First-principles data

BaCuAuP (P4/nmm, No. 129) by r²SCAN => ⟨ε2^inter⟩ (800–2500 nm) 11
SrMgSn2 (Pnma) by r²SCAN => ⟨ε2^inter⟩ (800–2500 nm) 18